Crystal; Symmetry; System; Functional; Remark; Result
Pmc21 MgZnO2 doped with 1.3×10^21 cm^-3 Sb on Zn sites (6.25% substitution); -; ordered alloy, charge-neutral dopants repeated periodically, cell at the pristine-host r2SCAN lattice, dopant site symmetry m (Cs), spin-orbit omitted; TASK on r²SCAN geometries; "not checked against measurements; another form is close in energy, and other methods may prefer it; one dopant per cell can't show mixed charge states; dopant states pin the Fermi level, so the carrier count is an estimate"; free electrons per dopant 0.51
4H-SiC; P63mc; Al on Si's site next to interstitial C, in its lowest form at each charge; HSE; not checked against measurements; "lowest eigenvalue of the elastic dipole tensor in charge state 0 (positive for lattice expansion) 12.1 eV; middle principal value of the elastic dipole tensor Pij at q = 0 (positive = expands the crystal) 14.8 eV; maximum eigenvalue of the elastic dipole tensor Pij for q = 0 (positive = expansive) 33.8 eV"